[hybrid DFT (HSE06)] TaCrPt6 (P-6m2): volume = 15.3 Å³/atom
[rev-vdW-DF2] TaPtS4 (P2/m): volume = 19.8 Å³/atom
[DFT-PBEsol] Hf6IrCo (I4/mmm): volume = 18.6 Å³/atom
[DFT (LDA)] CaPdAs (P-6m2): volume = 19.7 Å³/atom